{"formula": "Ba4BiSe2", "sg": "I41/amd", "case": "neutral Bi interstitial, 28-atom cell", "xc": "hybrid DFT (HSE06)", "electronic density of states near the Fermi level (within about 0.4 eV) [states/eV per atom]": 0.409}
{"formula": "monoclinic ZrAsS", "sg": "C2/m, no. 12", "case": "neutral nitrogen in an interstitial position, calculated in a cell of 30 atoms", "xc": "HISS", "electronic density of states near the Fermi level (within about 0.4 eV) [states/eV per atom]": 0.085}
{"formula": "rhombohedral La6Rh2CoPt", "sg": "R3, no. 146", "case": "substitutional palladium impurity at the rhodium site (next to 1 Co and 6 La), 1 in every 8 substituted", "xc": "optB88-vdW", "electronic density of states near the Fermi level (within about 0.4 eV) [states/eV per atom]": 0.733}
{"formula": "Ca3TlN", "sg": "Pm-3m", "case": "Pb substituting for Ca, 1 in 24", "xc": "r2SCAN+SOC", "electronic density of states near the Fermi level (within about 0.4 eV) [states/eV per atom]": 0.565}
{"formula": "monoclinic Rb3As2", "sg": "C2/c, no. 15", "case": "substitutional potassium impurity at the rubidium site (10-fold site), 1 in every 18 substituted", "xc": "HSEsol", "electronic density of states near the Fermi level (within about 0.4 eV) [states/eV per atom]": 0.720}
{"formula": "rhombohedral Ru17PbB18", "sg": "R3m, no. 160", "xc": "DFT (PBEsol)", "electronic density of states near the Fermi level (within about 0.4 eV) [states/eV per atom]": 0.325}
{"formula": "ScRhNi2B", "sg": "P4/mmm", "case": "neutral Rh vacancy, 30-atom cell", "xc": "r2SCAN+rVV10", "electronic density of states near the Fermi level (within about 0.4 eV) [states/eV per atom]": 0.441}
{"formula": "triclinic Sr3PdGa3", "sg": "P-1, no. 2", "case": "neutral hydrogen in an interstitial position, calculated in a cell of 28 atoms", "xc": "DFT (PBEsol)", "electronic density of states near the Fermi level (within about 0.4 eV) [states/eV per atom]": 0.686}
{"formula": "tetragonal MnFe3Al4", "sg": "P4/mmm, no. 123", "case": "substitutional nickel impurity at the iron site (site 2 of 2), 1 in every 12 substituted", "xc": "DFT (PBEsol)", "electronic density of states near the Fermi level (within about 0.4 eV) [states/eV per atom]": 0.953, "spin polarisation near the Fermi level [%]": -49.11, "cell spin magnetic moment [Bohr magnetons]": 13.82, "maximum local spin moment [Bohr magnetons]": 2.152}
{"formula": "orthorhombic La2Zn4Al3Si", "sg": "C222, no. 21", "xc": "TM", "electronic density of states near the Fermi level (within about 0.4 eV) [states/eV per atom]": 0.279}
{"formula": "triclinic La3PtSi3", "sg": "P-1, no. 2", "case": "neutral platinum interstitial, calculated in a cell of 28 atoms", "xc": "DFT (PBEsol)", "electronic density of states near the Fermi level (within about 0.4 eV) [states/eV per atom]": 0.678}
{"formula": "Rb2CoS2", "sg": "Ibam", "xc": "DFT (PBEsol)", "remark": "not the ground state", "electronic density of states near the Fermi level (within about 0.4 eV) [states/eV per atom]": 0.598, "spin polarisation near the Fermi level [%]": -74.13, "maximum local spin moment [Bohr magnetons]": 2.173}